Compound & Symmetry & Functional & Mean ΔE_RPA for complete H2 loss [eV per molecule] \\
\hline
CaH6Pt & No. 186 & the RPA on a reaction (on r2SCAN's orbitals) & 0.40 \\